DFT results

In experiments on Hf1 S3 Sn1 (Pnma), the density is 5.578 g/cm³ (orthorhombic, calculated from X-ray cell). Within r²SCAN+rVV10, Hf1 S3 Sn1 (Pnma) is found to have a density of 5.52 g/cm³, an energy above competing phases of -12 meV/atom and a cohesive energy of 5.18 eV/atom.
Within r²SCAN+U, Fe1 O3 Sb1 (Cm) is found to have a density of 5.47 g/cm³ and an energy above competing phases of 73 meV/atom.
ordered Ga0.5Al0.5Sb (P-4m2) was studied in r2SCAN, where its density equals 4.84 g/cm³, its energy above competing phases equals 3 meV/atom and its cohesive energy equals 3.13 eV/atom.
N7 Sc8 (P-3m1) was studied in r2SCAN, where its density equals 4.12 g/cm³, its energy above competing phases equals 26 meV/atom, its cohesive energy equals 6.41 eV/atom and its states at Fermi level equals 0.15 per eV per atom.
Ca2FeOsO6 (Cm) was studied in r²SCAN+U, where its density equals 6.14 g/cm³ and its energy above competing phases equals 15 meV/atom.
Cd1 Hf3 N16 Sc8 Zr4 (R3m) was studied in r2SCAN, where its density equals 7.08 g/cm³, its cohesive energy equals 6.70 eV/atom and its states at Fermi level equals 0.18 per eV per atom.
RbCrVO3F3 (Cc) was studied in r²SCAN+U, where its density equals 3.86 g/cm³ and its energy above competing phases equals 11 meV/atom.
Within r2SCAN, lanthanum orthotantalate (P21/c) is found to have a density of 7.75 g/cm³.
YTe (Cmcm) was studied in r2SCAN, where its density equals 6.19 g/cm³, its energy above competing phases equals 159 meV/atom, its cohesive energy equals 4.59 eV/atom and its states at Fermi level equals 0.32 per eV per atom.
In the lab, Al2 O5 Si1 (andalusite, Pnnm) shows a density of 3.2 g/cm³. Within r2SCAN, Al2 O5 Si1 (R32) is found to have a density of 3.25 g/cm³, an energy above competing phases of 28 meV/atom and a cohesive energy of 6.44 eV/atom.
Within r²SCAN+rVV10, F6 Hg3 Ta1 (C2/m) is found to have a density of 9.08 g/cm³, a cohesive energy of 4.02 eV/atom and a states at Fermi level of 0.072 per eV per atom.
Ag2 Cd1 S4 Ti1 (Pmn21) was studied in r²SCAN+rVV10, where its density equals 4.56 g/cm³, its energy above competing phases equals 36 meV/atom and its cohesive energy equals 3.87 eV/atom.
Within r2SCAN, BiAl2S4 (P4/nnc) is found to have a density of 3.75 g/cm³, an energy above competing phases of -41 meV/atom and a cohesive energy of 4.07 eV/atom.
Ga6 Ge1 Li1 (R-3m) (non-spin-polarized) was studied in r²SCAN+rVV10, where its density equals 5.12 g/cm³ and its cohesive energy equals 3.10 eV/atom.
Within r²SCAN+U, spinel MgRh2O4 (Fd-3m) is found to have a density of 6.26 g/cm³.
Cu6 Mg4 P6 Rh1 (Im-3m) was studied in PBEsol, where its density equals 5.46 g/cm³, its energy above competing phases equals 82 meV/atom and its states at Fermi level equals 0.30 per eV per atom.
As measured, Ir1 P1 S1 (pyrite type) has a density of 9.4 g/cm³ (298 K, X-ray density). Ir1 P1 S1 (Pca21) was studied in r2SCAN, where its density equals 9.30 g/cm³, its energy above competing phases equals -212 meV/atom and its cohesive energy equals 5.37 eV/atom.
Within r²SCAN+U, O6 Ti2 W1 (P-31m) is found to have a density of 6.49 g/cm³ and an energy above competing phases of 56 meV/atom.
As1 Fe2 Mn2 S1 (Cmcm) was studied in r2SCAN, where its density equals 5.96 g/cm³, its energy above competing phases equals 57 meV/atom, its cohesive energy equals 4.07 eV/atom and its states at Fermi level equals 0.21 per eV per atom.
L10 iron palladium was studied in r2SCAN, where its density equals 9.83 g/cm³, its energy above competing phases equals 4 meV/atom, its cohesive energy equals 4.49 eV/atom and its states at Fermi level equals 0.61 per eV per atom.
Cs1 Ni1 O2 (P1) was studied in r²SCAN+U, where its density equals 4.39 g/cm³.
Within r²SCAN+rVV10, Ba2ZnBi2 (Ibam) is found to have a density of 6.76 g/cm³, an energy above competing phases of -35 meV/atom and a cohesive energy of 3.18 eV/atom.
Within r²SCAN+rVV10, chalcopyrite In0.5Ga0.5P (I-42d) is found to have a density of 4.53 g/cm³, an energy above competing phases of 10 meV/atom and a cohesive energy of 3.62 eV/atom.
Within r2SCAN, Zn2In2RhVO9 (Cmcm) is found to have a density of 6.39 g/cm³, an energy above competing phases of 17 meV/atom and a cohesive energy of 4.69 eV/atom.